[r²SCAN] Zr2CoNi6 (space group C2/m): ρ = 8.63 g/cm³, formation energy with respect to competing phases = 33 meV per atom, cohesive energy = 5.23 eV per atom, density of states at the Fermi energy = 0.81 per eV per atom
[HSE06] Mg2NbN3 (space group C2/m): computed bandgap = 1.77 eV
[r2SCAN+rVV10] CaBi2(010) surface (space group Cmcm): surface energy σ = 0.54 J m-2
[r²SCAN] SmY15O24 (space group C2) (remark: 4f levels left out): computed direct gap Eg^dir = 4.65 eV
[r2SCANh] Ga16PN15 (space group Im-3m): formation energy per atom = -0.09 eV per atom
[HSEsol] Ag16BiGa7Al8Se32 (space group I-4): computed bandgap = 1.40 eV
[r²SCAN] alpha-SrSiO3 (space group C2/c): computed direct gap Eg^dir = 5.39 eV
[r2SCAN+U] Al7W8TcO32 (space group Cm): atomic volume = 10.1 Å³/atom
[r²SCAN] Ti2Mo2C3 (space group C2/m), dilute limit of Se doping: ΔH_sol(Se on C site) = 2.21 eV, enthalpy of solution of Se substituting for C at the solubility limit = 3.73 eV, misfit volume of substitutional selenium on the carbon sublattice = 14.5 Å³
[r2SCAN+rVV10] Ti(CO3)2 (space group P21/c), (011) surface: surface energy σ = 0.76 J m-2
[r²SCAN] Co10GaB3 (space group Fm-3m), interstitial H: Eb of one added H atom = -0.25 eV, excess volume of the cell with one added H atom over the pristine cell = 1.5 Å³, total magnetic moment of the cell with one extra H atom relative to the pristine cell = -0.57 μ_B, net moment loss −ΔM on addition of one H atom = 0.57 μ_B
[r2SCAN+rVV10, against HSE06's band edges] Ba3ScSb3 (space group P21/c), interstitial H: depth of the defect's deepest level from the nearer band edge = 0.53 eV, defect donor level below the conduction band edge = 1.06 eV, acceptor level above the VBM = 0.53 eV, formation energy of H_i⁺ at the VBM = 0.52 eV
[constrained RPA (on r2SCAN's bands without spin)] MgMo2O4 (space group Fd-3m), bands: r2scan: constrained-RPA on-site interaction U for the frontier d manifold = 3.7 eV, Hund's exchange JH of the frontier d bands from constrained RPA = 0.36 eV, U_cRPA/W for the frontier d states = 1.16, ion-to-ion electron-transfer cost over the orbitals' spread due to hopping = 1.40
[r²SCAN] YTe2 (space group C2/m): elongation of the crystal's equilibrium form = 1.18, flatness of the Wulff polyhedron = 1.53, area fraction of the dominant facet family in the Wulff shape = 42 %, Wulff-shape surface energy Σγ_hkl A_hkl/ΣA_hkl = 0.322 J m-2, E_f of a 5 nm nanoparticle = -1.258 eV per atom, sphericity (Wulff construction) = 0.82
[r²SCAN] half-Heusler NiZnSb: modulus of elasticity in shear = 41 GPa, elastic modulus (E) = 110 GPa
[r²SCAN] Bi4V2O11 (space group P21/c): atomic volume = 14.4 Å³/atom